DFT results

compound & symmetry & system & functional & remark & result \\
\hline
yttrium monosilicate & P21/c & substitutional Al on the Si site (AlSi), in the growth that favours it most & r²SCAN with HSE06 band edges & further charges may be stable & defect formation energy of the 0 charge state for E_F at the valence band edge 1.89 eV; defect formation energy of the -1 charge state for E_F at the valence band edge 3.15 eV \\
Zr5GeSb3 & P63/mcm & neutral Ge vacancy, Ge-rich & DFT (r2SCAN) & - & defect formation energy (no ionic relaxation) 1.46 eV; change in total magnetization 0.0 μ_B \\
ordered Hg0.25Cd0.75Se & P-43m & Hg-site vacancy (VHg), in the growth that favours it most & r²SCAN+rVV10 with HSE06 band edges & - & midgap formation energy 1.85 eV \\
ordered BaSe0.5S0.5 & R-3m & Se-site vacancy (VSe) & DD-RSH-CAM & further charges may be stable & (2+/+) defect level above the top of the valence band 2.26 eV; (2+/+) defect level below the bottom of the conduction band 1.33 eV; (+/0) defect level above the top of the valence band 3.35 eV; (+/0) defect level below the bottom of the conduction band 0.24 eV \\